DFT results

ferroelectric LiTaO3 (space group R3c), +1.5% uniaxial strain along [0001]
functional: r2SCAN meta-GGA
average transverse strain: -0.419 %

AgBC4P4 (space group P-43m)
functional: r2SCAN meta-GGA
frequency of the highest optical mode at Γ in the computed cell: 1505 cm^-1

MgHg3ZnTe5 (space group R3m)
functional: r2SCAN meta-GGA
remark: doubtful: the gap is so narrow that the bands may be crossed or inverted
computed band gap: 0.12 eV

CsVS<sub>2</sub> (space group C2/c)
functional: DFT (PBEsol)
lowest optical-branch frequency at the BZ center (negative for an imaginary mode): 45.41 cm^-1

CaMn2As2 (space group P-3m1), +3% biaxial strain in the (0001) plane
functional: HISS
remark: not the ground state
lowest optical-branch frequency at the BZ center (negative for an imaginary mode): 93.15 cm^-1

KAg2CuO2 (space group I4/mmm)
functional: DFT (PBEsol)
N(E) within ~0.2 eV of E<sub>F</sub>: 0.135 states/eV per atom

ordered InP<sub>0.8</sub>Sb<sub>0.2</sub> (space group Imm2)
functional: r2SCAN meta-GGA
unit cell dimension a: 4.266 Å
b-axis length: 21.35 Å
c-axis lattice parameter: 6.022 Å
mass per unit volume: 4.964 g/cm³
mean nearest-neighbour (NN) spacing: 2.582 Å
shortest In–neighbor distance in the first coordination shell: 2.555 Å

Ba<sub>3</sub>Zn<sub>2</sub>Sb<sub>4</sub> (space group C2/m)
functional: r2SCAN meta-GGA
enthalpy of formation: -0.93 eV per atom

FeB-type TiSi (space group Pnma), +0.5% biaxial strain in the (001) plane
functional: BEEF-vdW
N(E) within ~0.2 eV of E<sub>F</sub>: 0.315 states/eV per atom
ΔE vs. the undeformed cell: 0.593 meV per atom
mean biaxial stress (tension positive): 1.574 GPa

Ti2InS (space group R3m)
functional: DFT (PBEsol)
remark: without LO-TO splitting
maximum zone-center phonon frequency (no LO-TO splitting): 427 cm^-1

GaAlNAs (space group R3m), cell parameters taken from GaAlNP
functional: HSE06 hybrid DFT
computed band gap: 0.00 eV

Pb<sub>3</sub>SnS<sub>4</sub> (space group Amm2)
functional: DFT-LDA
computed lowest direct bandgap: 0.694 eV